{"compound": "(100)-oriented Zr2TiGa2 surface", "space_group": "No. 127", "system": "3.5 Å film", "method": "BEEF-vdW", "work function [eV]": 4.0}
{"compound": "Ti4InSbN2", "space_group": "P-6m2", "system": "(11-20) surface, 6.3 Å film", "method": "DFT (PBEsol)", "work function [eV]": 3.7}
{"compound": "(110)-oriented RuIr2Co surface", "space_group": "No. 123", "system": "3.8 Å film", "method": "optPBE-vdW", "work function [eV]": 5.5}
{"compound": "Ba3Au", "space_group": "R-3m", "system": "(11-20) surface, 9.2 Å film", "method": "DFT (r2SCAN)", "work function [eV]": 2.3}
{"compound": "ZrCuAl", "space_group": "P-62m", "system": "(10-10) surface, 17.0 Å film", "method": "HSEsol", "work function [eV]": 3.5}
{"compound": "(100)-oriented MgLaZn2In surface", "space_group": "No. 119", "system": "8.8 Å film", "method": "MS0", "work function [eV]": 3.6}
{"compound": "Ba3Ge4", "space_group": "Immm", "system": "(010) surface, 5.0 Å film", "method": "hybrid DFT (HSE06)", "work function [eV]": 2.4}
{"compound": "Ru2PtNiAl4", "space_group": "P4/mmm", "system": "(110) surface, 8.5 Å film", "method": "vdW-DF3-opt1", "work function [eV]": 5.0}
{"compound": "(10-11)-oriented Ca4Pt3 surface", "space_group": "No. 166", "system": "12.4 Å film", "method": "DFT (r2SCAN)", "work function [eV]": 2.6}
{"compound": "(110)-oriented Fe3Co2Ni surface", "space_group": "No. 99", "system": "6.9 Å film", "method": "DFT (r2SCAN)", "work function [eV]": 4.5}
{"compound": "RbCo3O6", "system": "(010) slab, about 13 Å thick (on the ordered crystal's own axes)", "method": "DFT (PBEsol)", "work function [eV]": 5.5}
{"compound": "(110)-oriented Pd3Ni7 surface", "space_group": "No. 12", "system": "10.4 Å film", "method": "hybrid DFT (HSE06)", "work function [eV]": 4.2}